Computed values

[PBEsol+DMFT] trigonal LaMnSbO₆ [P312]: maximum PM-phase persistent d-shell moment = 2.962 Bohr magnetons, instantaneous d-shell moment (maximum over sites) = 3.162 Bohr magnetons
[PET-OMat-S (machine-learned potential)] monoclinic Nb₄AsP₃ [C2], +1.5% equibiaxial strain in (001), other strain components zero: strain energy = 9.749 meV atom⁻¹, average in-plane stress (tensile positive) = 6.035 GPa